Simulation summary

formula, symmetry, system, lab value, method, remark, ionization potential [eV]
WSeTe, P63mc, "sheet, 1 layer", -, r2SCAN+D3(BJ), doubtful, 5.49
m-ZrO2, -, "(001) slab, 8.0 Å film", -, HSE06@PBE, -, 8.36
rhombohedral CsGeCl3, R3m, "(11-20) surface, 11.6 Å film", -, PBEsol, -, 5.69
barium chloride (BaCl2), -, "film, in (10-10) orientation,, about 14 Å thick", -, HSE06@PBE, -, 7.83
orthorhombic ordered In0.4Ga0.4Al0.2P, "Imm2, #44", "(010) slab, 6.0 Å film", -, HSE06, -, 5.61
tetragonal ordered Cs0.5K0.5F, "P4/mmm, #123", "(110) slab, 11.7 Å film", -, RPBE, -, 5.10
monoclinic WMo2S3Se3, "Cm, #8", "ultrathin sheet, 1 layer", -, PBE+D3(BJ), doubtful, 5.37
ThCr2Si2-type BaZn2As2, -, "(101) slab, 3.9 Å film", -, AM05, -, 3.73
tetragonal SnF2, -, "(101) slab, 8.6 Å film", -, PBEsol, -, 5.89
CsCNS, Pnma, "(100) surface, 11.9 Å film", -, HSE06@PBE, -, 6.26
rhombohedral Al4C3, -, "(11-20) slab, 6.7 Å film", -, WC, -, 4.72
zinc blende BP, "F-43m, #216", "(110) slab, 11.3 Å film", -, HSE06@PBE, -, 5.99
InGa2P3, Imm2, "(010) surface, 11.8 Å film", -, PBE, -, 5.23
cubic Na3Bi, -, "(110) slab, 5.4 Å film", -, PBEsol, -, 2.98
cubic HgTe, "F-43m, #216", "(110) slab, 7.0 Å film", HgTe (F-43m): ionisation energy = 5.5 eV (photoelectric threshold), PBE, -, 4.98
trigonal MoSSe, "P-3m1, #164", "ultrathin sheet, 1 layer", -, optB88-vdW, doubtful, 6.25